PBE+D3(BJ) run on ordered InSe0.625S0.375 (P3m1), +1.5% shear strain between [1-100] and [11-20] finished: mean nearest-neighbour distance = 2.605 Å, shortest center-to-vertex distance in the Se coordination polyhedron = 2.638 Å, maximum first-shell bond length around selenium = 2.646 Å
DFT (PBEsol) run on Ge2SiN4 (Imma), +5.4% shear strain between [001] and [100] finished: mean nearest-neighbour distance = 1.893 Å, shortest center-to-vertex distance in the Ge coordination polyhedron = 1.851 Å, maximum first-shell bond length around germanium = 1.993 Å